Computed values

Within HSE06 hybrid DFT, Cd2WMoN4 (space group P-6m2) is found to have a density of states within about 0.2 eV of the Fermi level of 0.065 states/eV per atom.